Simulation summary

Calculations on the H<sub>2</sub>O* → OH* + H* step on ruthenium/silicon-terminated CsCl-type RuSi(110) with r²SCAN+rVV10//rev-vdW-DF2 (remark: not checked against measurements) yield a reaction energy (each species adsorbed separately) of -0.13 eV.

Calculations on the reaction Mo((CH3)3CN)2(C2H4)Cl* → Mo((CH3)3CN)2Cl* + C2H4* on Mo(110) with rev-vdW-DF2 (remark: this method puts whole depositions too far uphill) yield a reaction energy (each species adsorbed separately) of -0.26 eV.

With rev-vdW-DF2, we obtain for the reaction cyclo[CH(SiI)CHCHCHCH]* → (Cp)* + SiI* on Si-terminated PtSi(011) (axes b < a < c) (remark: not checked against measurements) a reaction energy (each species adsorbed separately) of 0.33 eV.

With r²SCAN+rVV10//rev-vdW-DF2, we obtain for the reaction CNH2* → NH2* + C* on Si-terminated hexagonal MoSi2(10-11) (remark: not checked against measurements) a reaction energy (each species adsorbed separately) of -1.25 eV.

With RPBE//rev-vdW-DF2, we obtain for the reaction Rh(MeCp)* → Rh* + (MeCp)* on Rh(111) (remark: this method puts whole depositions too far uphill) a reaction energy (each species adsorbed separately) of 0.83 eV.

With optB88-vdW//r²SCAN+rVV10, we obtain for the reaction O-[C4H12NSi]* + Hf(MeCp)2Me(OMe) → O-Hf(MeCp)2(OMe)* + [C4H12NSi]Me (Hf(MeCp)2Me(OMe) = methoxo(methyl)bis(methylcyclopentadienyl)hafnium) at a full inhibitor layer of bis(dimethylamino)dimethylsilane (bound by SiMe2(NMe2)2 + H* → SiC4H12N* + C2H7N; 2.1 per nm²) on amorphous SiO<sub>2</sub> with 4.1 OH per 100 Å² of surface (1.45 nm² periodic slab model) (remark: not checked against measurements; one patch of a glass that a learned potential made; the slab has a lower form) a reaction energy (from the separated reactants to the adsorbed products) of -0.45 eV and a reaction energy (from the separated reactants to the separated products) of -0.32 eV.

Calculations on dissociation of adsorbed SiF<sub>2</sub> into SiF* and F* on Si-terminated Mo<sub>3</sub>Si(110) with r²SCAN+rVV10//rev-vdW-DF2 (remark: not checked against measurements) yield a reaction energy (each species adsorbed separately) of 0.18 eV.

Calculations on the elementary step CH<sub>3</sub>N(CH<sub>2</sub>)CH<sub>3</sub>* → CH<sub>3</sub>N(CH)CH<sub>3</sub>* + H* on the Ni-terminated (100) surface of δ-Ni<sub>2</sub>Si (axes b < a < c) with r²SCAN+rVV10//rev-vdW-DF2 (remark: not checked against measurements) yield a reaction energy (each species adsorbed separately) of 0.50 eV.

With r²SCAN+rVV10//rev-vdW-DF2, we obtain for the surface reaction Al(C2H5)3I* + TiI3* ⟶ Al(C2H5)2I* + Ti(C2H5)I3* on the Al-terminated Al3Ti(110) slab (remark: this method puts whole depositions too far uphill; may include the slab's own magnetism) a reaction energy (each species adsorbed separately) of -0.39 eV.

With HSE06-D3(BJ)//r²SCAN+rVV10, we obtain for the reaction [C2H5O]* + Hf(NMe2)4 → NMe2* + [C2H5O]Hf(NMe2)3 (Hf(NMe2)4 = tetrakis(dimethylamido)hafnium) at a full inhibitor layer of ethanol (bound by EtOH + OH* → C2H5O* + H2O; 5.9 per nm²) on amorphous HfO<sub>2</sub> with 6.7 OH per 100 Å² of surface (1.19 nm² periodic slab model) (remark: not checked against measurements; one patch of a glass that a learned potential made) a reaction energy (from the separated reactants to the adsorbed products) of -0.35 eV and a reaction energy (from the separated reactants to the separated products) of 0.39 eV.

With r²SCAN+rVV10, we obtain for the reaction O-H* + Ru(EtCp)2 → O-Ru(EtCp)* + EtCpH (Ru(EtCp)2 = bis(ethylcyclopentadienyl)ruthenium) at a full inhibitor layer of aniline (bound by aniline + OH* → C6H6N* + H2O; 2.3 per nm²), less one molecule per cell, on hydroxylated m-ZrO<sub>2</sub>(-111) with 4.5 bridging OH/nm² (1.33 nm² periodic slab model) (remark: not checked against measurements) a reaction energy (from the separated reactants to the adsorbed products) of 0.65 eV.

With rev-vdW-DF2//r²SCAN+rVV10, we obtain for the reaction [C2H5O]* + Hf(NEtMe)4 → NEtMe* + [C2H5O]Hf(NEtMe)3 (Hf(NEtMe)4 = tetrakis(ethylmethylamido)hafnium) at a full inhibitor layer of ethanol (bound by EtOH → C2H5O* + ½ H2; 4.7 per nm²) on pristine Cu(111) (1.48 nm² periodic slab model) (remark: not checked against measurements; a surface atom is drawn up, over an unknown barrier) a reaction energy (from the separated reactants to the adsorbed products) of 0.29 eV and a reaction energy (from the separated reactants to the separated products) of 0.77 eV.

With optB88-vdW//rev-vdW-DF2, we obtain for the reaction CH3CH2CH2CH2* → CH3CH2CHCH2* + H* on Ru(10-15) (remark: not checked against measurements) a reaction energy (each species adsorbed separately) of -0.61 eV.

With r²SCAN+rVV10, we obtain for the reaction TiCl4 → TiCl3* + Cl* (dissociative adsorption) on pristine W(110) surface (1.13 nm² simulation cell) (remark: not checked against measurements; other bonds change too) a reaction energy (from the separated reactants to the product) of -4.01 eV.

Calculations on the reaction CH3CH(CH3)NCHCHO* + O* → CH3CH(CH3)NCHCO* + OH* on Ni(111) with RPBE//rev-vdW-DF2 (remark: not checked against measurements) yield a reaction energy (each species adsorbed separately) of -0.10 eV.

With optB88-vdW//rev-vdW-DF2, we obtain for the reaction Al(C2H5)3* + TiI4* → Al(C2H5)3I* + TiI3* on Al-terminated γ-TiAl(110) (remark: this method puts whole depositions too far uphill; an adsorbed state has a lower form, perhaps behind a barrier) a reaction energy (each species adsorbed separately) of -1.27 eV.

With PBE0-D3(BJ) on r²SCAN+rVV10 geometries, we obtain for the reaction Ti-O + H2 → Ti-H + H-O of one molecule with one Ti-O bond in amorphous TiO2 (lowest found in a search over such bonds) (remark: the same calculation in r2SCAN+rVV10 missed its lab check on reaction energies; a learned potential made the glass; the search is unsure in glasses with a metal; reducing the cations instead may be far more favourable; the attacked bond doesn't fully break) a reaction energy (from the free gas and the empty glass, negative if favourable) of 0.41 eV.

Calculations on the reaction [C4H9S]* + TiCl4 → Cl* + [C4H9S]TiCl3* at a full inhibitor layer of butanethiol (bound by BuSH → C4H9S* + ½ H2; 5.6 per nm²) on pristine (100) surface of TiN (1.78 nm² periodic slab model) with optB88-vdW//r²SCAN+rVV10 (remark: not checked against measurements; in the adsorbed product the ligand only bridges to the surface; other bonds change too; the reference layer relaxed to a lower form) yield a reaction energy (from the separated reactants to the adsorbed products) of 1.31 eV.

Calculations on the reaction CH3C* → CH3* + C* on Al/Ir-terminated IrAl(110) with optB88-vdW//rev-vdW-DF2 (remark: not checked against measurements) yield a reaction energy (each species adsorbed separately) of 1.12 eV.

Calculations on the fragmentation of surface-bound Ti(CH<sub>3</sub>)Cl<sub>3</sub> into surface-bound TiCl<sub>3</sub> and CH<sub>3</sub> on the Si-terminated (021) plane of C49-type TiSi<sub>2</sub> (a shortest, b longest) with rev-vdW-DF2 (remark: this method puts whole depositions too far uphill; the surface itself rearranges) yield a reaction energy (each species adsorbed separately) of -2.00 eV.

With RPBE//rev-vdW-DF2, we obtain for cyclo[CH(SiI)CHCHCHCH]* → Cp(ads) + SiI* on the Ni/Si-terminated (111) surface of NiSi (remark: not checked against measurements) a reaction energy (each species adsorbed separately) of -0.98 eV.

Calculations on the splitting of adsorbed CH<sub>3</sub>C(CH<sub>3</sub>)NH into adsorbed CH<sub>3</sub>C(CH<sub>3</sub>)N and one hydrogen adatom on the nitrogen-terminated (10-11) plane of epsilon-phase TaN with rev-vdW-DF2 (remark: not checked against measurements) yield a reaction energy (each species adsorbed separately) of -0.38 eV.

Calculations on the reaction H* + H* → H2(g) (recombinative desorption) at two top atoms that surface each other across a trough (Si-H and Si-H) on (110) face of silicon capped with hydrogen atoms (1.25 nm² simulation cell) with RPBE//r²SCAN+rVV10 (remark: not checked against measurements) yield a reaction energy (to the separated products) of 2.05 eV, a reaction energy (to the adsorbed products, before desorption) of 2.06 eV and a desorption energy of the gaseous product of 0.00 eV.

Calculations on the reaction SiH2Cl* + H* → SiH2* + HCl(g) (elimination from an adsorbed fragment; the group's Cl leaves with the other site's H) at two bonded surface atoms (Ge-SiH2Cl and Ge-H) on otherwise H-covered Si(110) (1.25 nm² cell) with r²SCAN+rVV10 (remark: not checked against measurements; the path's product lies well above the lowest) yield a reaction energy (to the separated products) of 2.86 eV.